{"compound": "tetragonal RhIr2V", "space_group": "P4/mmm", "system": "(110) in-plane biaxial strain of -2%", "method": "BEEF-vdW", "lowest ω_opt(Γ) (< 0 if imaginary) [1/cm]": 110.3}
{"compound": "hexagonal WC", "method": "SCAN", "average DOS within approximately ±0.2 eV of the Fermi level [states/eV per atom]": 0.136}